Crystal & Theory & Remark & Dissociation energy (T = 0 K) [eV] \\
\hline
the gas-phase dissociation NiHF⁻ → NiF⁻ + H & ωB97M-V//ωB97X-D3(BJ) & not checked against measurements; a ground state's spin is unsure; an electronic state is unsure & 3.36 \\
gas-phase dissociation RuO2H2⁺ (rearranged) → Ru(O)H2⁺ (rearranged) + O & ωB97M-V//ωB97X-D3(BJ) & not checked against measurements; unsure, as CCSD(T) disagrees & 2.75 \\
F atom loss from gas-phase GeF$_{2}$Cl⁻ to give GeFCl⁻ & ωB97M-V//ωB97X-D3(BJ) & not checked against measurements & 5.73 \\
Cl atom loss from gas-phase TiCl$_{4}$(AsH$_{3}$)⁻ to give TiCl$_{3}$(AsH$_{3}$)⁻ & ωB97M-V//ωB97X-D3(BJ) & not checked against measurements; far from the other functionals & 4.16 \\